First-principles data

| crystal | space group | system | method | remark | defect formation energy [eV] |
|---|---|---|---|---|---|
| BaCa3Pd | Pm-3m | neutral Ba vacancy, 40-atom cell, from the pure elements | DFT (PBEsol) | - | 0.99 |
| RhTeCl | - | V_{Rh} (q = 0) center in a sheet, 36-atom cell, μ_i = μ_i(pure element) | r²SCAN+rVV10 | doubtful: it includes the strain energy of another functional's geometry | 1.96 |
| HfTiVSe₆ | - | v_{Se} (q = 0) center (next to 1 Hf and 2 Ti) in a sheet, 27-atom cell, μ_i = μ_i(pure element) | SevenNet-l3i5 (machine-learned potential) | - | 1.32 |
| Mg7In4Sn | P-3m1 | neutral In vacancy (site 1 of 2), 48-atom cell, from the pure elements | DFT-LDA | doubtful: it includes the strain energy of another functional's geometry | 1.19 |
| CuIn₄MnSe₈ | R3m | V_{In} (q = 0) center (4-fold site), 28-atom cell, μ_i = μ_i(pure element) | DFT (PBEsol) | - | 2.00 |
| Sr₃ScTa₂O₉ | P3̄m1 | Sc_{Sr} (q = 0) center (site 2 of 2), 30-atom cell, μ_i = μ_i(pure element) | r2SCAN meta-GGA | - | 2.47 |
| SnGe₂Si₃N₈ | R3m | V_{Si} (q = 0) center, 28-atom cell, μ_i = μ_i(pure element) | HSE06 hybrid DFT | doubtful: it includes the strain energy of another functional's geometry | 11.38 |
| BaCaGa₂Si₂ | P6₃/mmc | V_{Ga} (q = 0) center, 36-atom cell, μ_i = μ_i(pure element) | r2SCAN meta-GGA | - | 1.50 |
| Mg₄CdZnO₆ | C2/m | Cd_{Zn} (q = 0) center, 48-atom cell, μ_i = μ_i(pure element) | HSE06 hybrid DFT | doubtful: it includes the strain energy of another functional's geometry | 0.98 |
| Ga₅Al₃N₄P₄ | Pm | V_{P} (q = 0) center (site 3 of 4), 32-atom cell, μ_i = μ_i(pure element) | r2SCAN meta-GGA | - | 2.32 |
| MgRu₂Sn₂ | P4/mbm | Snᵢ (q = 0) center, 30-atom cell, μ_i = μ_i(pure element) | HSE06 hybrid DFT | doubtful: it includes the strain energy of another functional's geometry | 3.72 |
| NbMo11Al4 | I-42m | neutral Nb-on-Mo antisite (site 3 of 3), 32-atom cell, from the pure elements | HSE06 hybrid DFT | doubtful: it includes the strain energy of another functional's geometry | -0.31 |
| In3Ga2PAs4 | Cm | neutral Ga-on-As antisite (site 2 of 4), 30-atom cell, from the pure elements | r2SCAN meta-GGA | doubtful | 2.16 |
| NbRu2Fe | Fm-3m | neutral Nb-on-Ru antisite, 32-atom cell, from the pure elements | DFT-LDA | doubtful: it includes the strain energy of another functional's geometry | 0.15 |
| Ga₂AlBAs₄ | R3m | V_{Al} (q = 0) center, 72-atom cell, μ_i = μ_i(pure element) | DFT (PBEsol) | doubtful | 2.50 |
| In₇GaTe₃Se₅ | P3m1 | Te_{In} (q = 0) center (site 2 of 7), 48-atom cell, μ_i = μ_i(pure element) | HSE06+D3(BJ) | doubtful: it includes the strain energy of another functional's geometry | 2.12 |
| TaNbMo₆ | P4/mmm | Nb_{Ta} (q = 0) center, 32-atom cell, μ_i = μ_i(pure element) | r²SCAN+SOC | - | 0.13 |
| Ga₄N₂PAs | Pm | V_{P} (q = 0) center, 32-atom cell, μ_i = μ_i(pure element) | DFT (PBEsol) | - | 0.62 |
| GaB₄P₄Sb | Imm2 | V_{B} (q = 0) center (site 3 of 4), 50-atom cell, μ_i = μ_i(pure element) | r2SCAN meta-GGA | - | 3.06 |
| Cd2Zn2SeTe3 | Pm | neutral Cd vacancy (next to 2 Se and 2 Te), 32-atom cell, from the pure elements | r²SCAN+D4 | - | 3.04 |
| SnGe₃Si₆ | I4̄m2 | V_{Ge} (q = 0) center (site 1 of 2), 30-atom cell, μ_i = μ_i(pure element) | r²SCAN+SOC | doubtful: it includes the strain energy of another functional's geometry | 3.90 |
| Au₂Cu₃ | R3̄m | V_{Au} (q = 0) center, Cu-rich environment, 35 atoms per supercell | DFT (PBEsol) | - | 1.57 |
| PtZn₃ | Pm3̄m | Oᵢ (q = 0) center, Pt-rich environment, 32 atoms per supercell | r2SCAN meta-GGA | doubtful | -1.67 |
| YRuZn₂ | I4/mmm | Y_{Zn} (q = 0) center, 32-atom cell, μ_i = μ_i(pure element) | MACE-MPA-0 (machine-learned potential) | - | 1.19 |